crystal  space group  case  observed  functional  remark  surface energy [J/m²]
(100) HfSnO4 surface  Cmmm  13.4 Å film  -  rSCAN  doubtful: it includes the strain energy of another functional's geometry  1.2
(010) WZrSi2 surface  Pmc21  20.0 Å film  -  SevenNet-0 (machine-learned potential)  -  2.1
(010) MnP-type PdGe surface  Pnma  7.1 Å film  -  DFT (LDA)  doubtful: it includes the strain energy of another functional's geometry  1.4
(11-20) ScHfSi surface  P63/mmc  4.7 Å film  -  optB88-vdW  doubtful: it includes the strain energy of another functional's geometry  1.4
(100) Pt2GeSi surface  Pmn21  7.3 Å film  -  DFT (PBE)  -  1.2
(110) zinc-blende AlAs surface  F-43m  10.0 Å film  -  PBE+D3  doubtful: it includes the strain energy of another functional's geometry  0.9
(0001) corundum-type In2O3 surface  R-3c  9.8 Å film  -  DFT (r2SCAN)  -  1.4
In2PAs  R3m  (11-20) surface, 10.6 Å film  -  PET-OMAD-S (machine-learned potential)  -  0.6
(100) monoclinic ZrO2 surface  P21/c  15.2 Å film  ZrO2 (monoclinic, P21/c): mean surface energy 2.9 J/m² (surface enthalpy, hydrated surface, averaged over facets, calorimetry on nanoparticles)  DFT (r2SCAN)  -  1.7
Fe3CoB2  Fmm2  (110) surface, 5.4 Å film  -  CHGNet 0.3.0 (machine-learned potential)  -  1.6
(110) B2 FeRh surface  -  10.6 Å film  -  DFT (PBE)  -  1.9
(0001) Fe2O3 surface  R-3c  6.6 Å film  Fe2O3 (haematite, R-3c): mean surface energy 1.357 J/m² (surface free energy in vacuo)  DFT (PBEsol)  -  1.4
(100) CePd2Ga2 surface  P4/nmm  8.4 Å film  -  DFT (PBEsol)  -  1.3
HfTiO4  I41/amd  (110) surface, 9.5 Å film  -  DFT (LDA)  doubtful: it includes the strain energy of another functional's geometry  1.3
(110) NbC surface  F-43m  8.6 Å film  NbC (Fm-3m): mean surface energy 2.35 J/m²  DFT (PBE)  -  1.9
(110) TaVRu2 surface  P4/mmm  10.3 Å film  -  DFT (r2SCAN)  -  2.8
HfO2  P42/nmc  (100) surface, 5.4 Å film  -  DFT (PBEsol)  -  1.9
(100) Ni2GeSi surface  Pmn21  8.4 Å film  -  MACE-MPA-0 (machine-learned potential)  -  1.6
(110) zinc-blende CdSe surface  -  6.5 Å film  -  DFT (PBEsol)  doubtful: it includes the strain energy of another functional's geometry  0.4
zinc-blende GaBi  F-43m  (110) surface, 11.2 Å film  -  RPBE  doubtful: it includes the strain energy of another functional's geometry  0.2
(001) CoCu surface  P2/m  18.2 Å film  -  DFT (r2SCAN)  doubtful: it includes the strain energy of another functional's geometry  1.8
(101) CoNiSi4 surface  P4/mmm  12.3 Å film  -  revPBE  doubtful: it includes the strain energy of another functional's geometry  1.3
PdSe2  Pa-3  (001) surface, 6.3 Å film  -  DFT (PBEsol)  doubtful: it includes the strain energy of another functional's geometry  0.4
(001) NiAl2 surface  Immm  16.0 Å film  -  DFT (PBE)  -  1.6